Calculated properties

formula  space group  system  theory  κ_lat [W/(m·K)]  lattice thermal conductivity κ_pure of isotopically pure material [W/(m·K)]  lattice contribution to the thermal conductivity with 100 nm grains [W/(m·K)]  lattice thermal diffusivity (D_lat) [mm²/s]  C_V [MJ/(m³ K)]  anharmonic phonon linewidth as a percentage of phonon frequency (weighted by heat capacity)
Ca2NBr  R-3m, No. 166  at T = 600 K  r2SCAN  2.6  2.6  2.2  1.3  1.98  5.8